Simulation summary

With MACE-MPA-0+D3(BJ) (machine-learned potential), we obtain for Pb2HfTiO6 in P4/mmm a cell volume per atom of 13.3 Å^3/atom.

Calculations on Mg2HfSnO6 in P4/mmm with GGA-PBEsol (remark: doubtful) yield a harmonic average of the effective mass of holes over crystal directions of 1.763 mₑ.